Q: What does transition-state theory on rev-vdW-DF2//r²SCAN+rVV10 give for the reaction Ru(tmm)(CO)3 → C7H5O3Ru* + H* (by C-H scission; Ru(tmm)(CO)3 = tricarbonyl(trimethylenemethane)ruthenium) at a full inhibitor layer of ethanol (bound by EtOH → C2H5O* + ½ H2; 6.7 per nm²) on bare W(110) (1.48 nm² cell, gas at 10 Pa) (remark: not checked against measurements; from a constrained structure, not a true saddle; the inhibitors move aside, over an unknown barrier; the top may be a constrained point on the way into the layer; with estimated vibrations)?
A: The Arrhenius activation energy of the reaction from the adsorbed state at 250 °C is 2.83 eV, the log10 of the first-order rate constant for reaction of the adsorbed species, in s⁻¹, at 250 °C is -16.9, the log10 of the backward rate constant (s⁻¹) at 250 °C is 3.8 and the decadic logarithm of the reaction probability per incident molecule at 250 °C is -32.3.

Q: What does transition-state theory on r²SCAN+rVV10 give for the reaction [C2H5S]* + Mo(CO)6 → [C2H5S]Mo(CO)5* + CO at a full inhibitor layer of diethyl sulfide (bound by Et2S → C2H5S* + C2H5*; 2.2 per nm²), less one molecule per cell, on bare TiN(100) (1.78 nm² cell, gas at 10 Pa) (remark: not checked against measurements; an unconfirmed saddle; with estimated vibrations)?
A: The Arrhenius activation energy of the reaction from the adsorbed state at 250 °C is 1.31 eV, the lg(A/s⁻¹) for the forward reaction of the adsorbed reactant, T = 250 °C is 13.1, the log10 of the first-order rate constant for reaction of the adsorbed species, in s⁻¹, at 250 °C is 0.5, the log10 of the backward rate constant (s⁻¹) at 250 °C is 6.4 and the decadic logarithm of the reaction probability per incident molecule at 250 °C is -6.5.

Q: What does transition-state theory on rev-vdW-DF2//r²SCAN+rVV10 give for the reaction O-H* + Al(iBu)3 → O-Al(iBu)2* + isobutane (Al(iBu)3 = triisobutylaluminium) at a full inhibitor layer of (dimethylamino)trimethylsilane (bound by SiMe3(NMe2) + H* → SiC3H9* + C2H7N; 2.8 per nm²) on a-SiO$_2$ slab with 4.1 surface OH per nm² (supercell area 1.45 nm², p$_{gas}$ = 10 Pa) (remark: not checked against measurements; one patch of a glass that a learned potential made; the slab has a lower form; with estimated vibrations)?
A: The Arrhenius activation energy of the reaction from the adsorbed state at 250 °C is 1.78 eV, the log10 of the first-order rate constant for reaction of the adsorbed species, in s⁻¹, at 250 °C is -5.5, the log10 of the backward rate constant (s⁻¹) at 250 °C is -15.0, the E$_A$ (Arrhenius) for volatile product desorption at 250 °C is 0.30 eV, the log10 of the desorption rate constant of the gaseous product in s⁻¹ at 250 °C is 12.3 and the decadic logarithm of the reaction probability per incident molecule at 250 °C is -19.7.

Q: What does transition-state theory on rev-vdW-DF2//r²SCAN+rVV10 give for the reaction O-H* + CoCp2 → O-Co(C5H5)* + CpH (CoCp2 = bis(cyclopentadienyl)cobalt) on a-HfO$_2$ slab with 6.7 surface OH per nm² (supercell area 1.19 nm², p$_{gas}$ = 10 Pa) (remark: this method missed its lab check on sticking probabilities; a spin crossing wasn't calculated; one patch of a glass that a learned potential made)?
A: The Arrhenius activation energy of the reaction from the adsorbed state at 250 °C is 1.44 eV, the log10 of the first-order rate constant for reaction of the adsorbed species, in s⁻¹, at 250 °C is -1.6, the log10 of the backward rate constant (s⁻¹) at 250 °C is 6.6 and the decadic logarithm of the reaction probability per incident molecule at 250 °C is -11.1.

Task: estimate the transition-state theory on rev-vdW-DF2//r²SCAN+rVV10 result for the reaction Ru(EtCp)2 → C14H17Ru* + H* (by C-H scission; Ru(EtCp)2 = bis(ethylcyclopentadienyl)ruthenium) at a full inhibitor layer of 1,3-diisopropylimidazol-2-ylidene (bound by IiPr → C9H15N2* + ½ H2; 1.9 per nm²), less one molecule per cell, on bare Ru(0001) surface (supercell area 1.57 nm², p$_{gas}$ = 10 Pa) (remark: not checked against measurements; with estimated vibrations).
Answer: Arrhenius activation energy of the reaction from the adsorbed state at 250 °C 0.05 eV, log10 of the first-order rate constant for reaction of the adsorbed species, in s⁻¹, at 250 °C 12.6, log10 of the backward rate constant (s⁻¹) at 250 °C 5.0 and decadic logarithm of the reaction probability per incident molecule at 250 °C 0.0

Task: estimate the transition-state theory on r²SCAN+rVV10 result for the reaction HfCl4 → HfCl3* + Cl* at a full inhibitor layer of butyltrihydroxysilane (bound by Si(nBu)(OH)3 → SiC4H11O3* + ½ H2; 5.4 per nm²) on bare Cu(111) surface (supercell area 1.48 nm², p$_{gas}$ = 10 Pa) (remark: not checked against measurements; from a constrained structure, not a true saddle; includes a rearrangement of the surface; the reference layer relaxed to a lower form; the top may be a constrained point on the way into the layer; with estimated vibrations).
Answer: Arrhenius activation energy of the reaction from the adsorbed state at 250 °C 1.35 eV, log10 of the first-order rate constant for reaction of the adsorbed species, in s⁻¹, at 250 °C 0.1 and log10 of the forward rate per site in s⁻¹ at 250 °C, ignoring the reverse reaction -10.3